First-principles data

r2SCAN meta-GGA run on diamond cubic Si (Fd-3m), C on Si's site next to Sb on Si's site, charge 0, C3v symmetry finished: average C–Si bond length (3 bonds of the defect C, 64-site supercell, single k-point) = 1.956 angstrom, net integrated spin magnetization = 1 μ_B